{"compound": "β-Si3N4", "space_group": "P6_3/m", "system": "(V_{Si} + O_{i}) complex, charge -3, spin 1/2, about Cs symmetry, nucleus: Si with 4 N at 1.72 to 1.74 Å, 4.1 Å from the atom with the most spin, mean of 2 alike", "method": "r2SCAN on HSE06 geometries", "remark": "the isotropic part lacks core polarization", "isotropic ²⁹Si hyperfine coupling a [MHz]": -1.64, "axial ²⁹Si hyperfine coupling b (A∥ = a + 2b) [MHz]": -0.41}
{"compound": "Si", "system": "(Al_{Si} + C_{i}) complex, charge 0, spin 1/2, about C2v symmetry, nucleus: Si with 3 Si at 2.33 to 2.34 Å and 1 Al at 2.35 Å, 3.51 Å from the atom with the most spin, mean of 2 alike", "method": "PBEsol on HSE06 geometries", "remark": "the isotropic part lacks core polarization", "isotropic ²⁹Si hyperfine coupling a [MHz]": -36.2, "axial ²⁹Si hyperfine coupling b (A∥ = a + 2b) [MHz]": -3.69}
{"compound": "low quartz (SiO2)", "system": "(Al_{Si} + F_{i}) complex, charge +1, spin 1/2, about C1 symmetry, nucleus: Si with 4 O at 1.60 to 1.62 Å, 3.63 Å from the atom with the most spin", "method": "DD-PBE0 on HSE06 geometries", "remark": "a lower, rearranged state exists; HSE06, which gave the structure, may spread the hole too far; the isotropic part lacks core polarization", "isotropic ²⁹Si hyperfine coupling a [MHz]": 9.05, "axial ²⁹Si hyperfine coupling b (A∥ = a + 2b) [MHz]": -0.38}
{"compound": "alpha-Al2O3", "space_group": "R-3c", "system": "(Si_{Al} + V_{O}) complex, charge 0, spin 1/2, about C1 symmetry, nucleus: Si with 3 O at 1.78 to 1.93 Å, part of the defect and with the most spin", "method": "DD-PBE0 on HSE06 geometries", "remark": "this charge is never the stable one; the isotropic part lacks core polarization", "isotropic ²⁹Si hyperfine coupling a [MHz]": -1722, "axial ²⁹Si hyperfine coupling b (A∥ = a + 2b) [MHz]": -14.9}
{"compound": "HfSiO4", "space_group": "I41/amd", "system": "vacancy of O, charge +1, spin 1/2, about Cs symmetry, nucleus: Si with 3 O at 1.61 Å, with the most spin", "method": "PBEsol on HSE06 geometries", "remark": "this charge is never the stable one; the isotropic part lacks core polarization", "isotropic ²⁹Si hyperfine coupling a [MHz]": -486, "axial ²⁹Si hyperfine coupling b (A∥ = a + 2b) [MHz]": -37.7}
{"compound": "3C-SiC", "system": "(O_{C} + V_{C}) complex, 3C polytype, charge +1, spin 1/2, about Cs symmetry, nucleus: Si with 2 C at 2.02 Å and 3 Si at 2.35 to 2.63 Å, 2.63 Å from the atom with the most spin", "method": "PBEsol on HSE06 geometries", "remark": "the isotropic part lacks core polarization", "isotropic ²⁹Si hyperfine coupling a [MHz]": 33.7, "axial ²⁹Si hyperfine coupling b (A∥ = a + 2b) [MHz]": -6.49}
{"compound": "sinoite (Si2N2O)", "system": "B_{Si}, charge +1, spin 1, about C1 symmetry, nucleus: Si with 1 O at 1.60 Å and 3 N at 1.70 to 1.82 Å, 1.82 Å from the atom with the most spin", "method": "r2SCAN on HSE06 geometries", "remark": "the isotropic part lacks core polarization", "isotropic ²⁹Si hyperfine coupling a [MHz]": 13.4, "axial ²⁹Si hyperfine coupling b (A∥ = a + 2b) [MHz]": 0.21}
{"compound": "zinc blende SiGe", "space_group": "F-43m", "system": "(V_{Si} + H_{i}) complex, an ordered alloy, charge -1, spin 1, about C3v symmetry, nucleus: Si with 4 Ge at 2.40 Å, 2.4 Å from the atom with the most spin, mean of 3 alike", "method": "HSE06", "remark": "the isotropic part lacks core polarization", "isotropic ²⁹Si hyperfine coupling a [MHz]": -0.96, "axial ²⁹Si hyperfine coupling b (A∥ = a + 2b) [MHz]": -1.04}